| Formula | Symmetry | System | Method | Volume [A^3/atom] |
|---|---|---|---|---|
| CoPtCu | No. 129 | - | optB88-vdW | 12.9 |
| ordered Cs0.5Rb0.5AuH3 | No. 119 | - | r2SCAN meta-GGA | 17.6 |
| ordered Ba0.5Sr0.5Bi5 | No. 12 | - | DFT (PBEsol) | 32.8 |
| Al2CO | P-4m2 | +1% biaxial strain in the (001) plane | DFT-LDA | 10.9 |
| RbPtO6I | No. 149 | biaxial ε_∥ = -1.6%, (11-20) plane | r2SCAN meta-GGA | 16.2 |
| MgNi | P4/mmm | - | DFT-LDA | 13.0 |
| AuAg | No. 141 | - | HSE12s | 17.7 |
| MnGaGe | P4/nmm | -2.4% uniaxial strain along [100] | AM05 | 14.3 |
| LuAu4Sn | No. 191 | - | r2SCAN+SOC | 20.0 |
| Sc2CuPd | No. 225 | - | r2SCAN meta-GGA | 17.5 |
| Zn6TiO8 | No. 225 | [111] axis strained uniaxially by +0.75% | WC | 10.4 |
| NaAgTe | No. 194 | - | LAK | 28.3 |